Simulation summary

r²SCAN+rVV10 run on Cd3ZnCl8 [R-3m] finished: in-plane electron effective mass m*ab = 0.37 m0, electron effective mass along c = 0.43 m0
r²SCAN+rVV10 run on K(H2SeO3)(HSeO3) [P2_1/c] finished: stiffness matrix element C44 = 13.3 GPa, stiffness matrix element C55 = 19.5 GPa, stiffness matrix element C66 = 25.9 GPa, stiffness matrix element C15 = 2.9 GPa, stiffness matrix element C25 = 2.3 GPa, stiffness matrix element C35 = 3.0 GPa
HSE run on RaFe2AmO5 [P4/nmm] finished: maximum absolute local magnetic moment on Am (atomic-sphere integration) = 5.56 μ_B, maximum absolute local magnetic moment on Fe (atomic-sphere integration) = 3.78 μ_B, maximum absolute local magnetic moment on O (atomic-sphere integration) = 0.21 μ_B
r²SCAN run on CuIn3 [P2_1/m] finished: R(450 nm) = 86 %, R(550 nm) = 85 %, R(633 nm) = 84 %, R(650 nm) = 84 %
r²SCAN+rVV10 run on PtSnBi3 [C2/m] finished: lightness (L*) = 85, CIE a* = 0.00, yellowness (b*) = 1, C*ab = 1
r²SCAN run on Ag5SiS4 [Pmmn] finished: wavelength of the dip in R(λ) = 570 nm, reflectance at the local minimum of the reflection spectrum = 19 %
r²SCAN run on Ag3Cd4 [Immm] finished: mean Bader atomic volume of silver = 19.3 Å^3, mean Bader atomic volume of cadmium = 18.8 Å^3
r²SCAN run on YRh2Sn [I4/mmm] finished: Im ε_inter at ħω = 0.5 eV = 13, Im ε_inter at ħω = 0.75 eV = 14, Im ε_inter at ħω = 1 eV = 17, Im ε_inter at ħω = 1.25 eV = 21, Im ε_inter at ħω = 1.5 eV = 22, Im ε_inter at ħω = 2 eV = 17
r²SCAN run on GeTaS2 [P6_3/mmc] finished: bare conduction-electron plasma energy Ep = 4.22 eV, minimum unscreened ħω_p over polarizations = 2.59 eV, solar absorptance of an opaque sample = 52 %, visible light transmittance of a 10 nm film = 36 %, width of the energy range where the principal components of Re ε differ in sign = 0.13 eV, mean interband ε″ (800–2500 nm) = 13
r²SCAN run on Sc12Co5Te [Immm] finished: ΔHf = -0.32 eV/atom
r²SCAN run on SrCaPdCu [Amm2] finished: lightness (L*) = 79, CIE a* = 1, yellowness (b*) = 11, C*ab = 11
r²SCAN run on Y3Mg2Ag3 [Immm] finished: N(EF) = 0.52 per eV per atom